First-principles data

PH3 adsorbed on α-cristobalite SiO2(101) with 4.9 Si-H per nm², coverage 0.61 per nm², intact by r2SCAN+rVV10 → nearest nonbonded approach of adsorbate P to surface O 3.46 Å, largest P-H bond length change upon adsorption -0.002 Å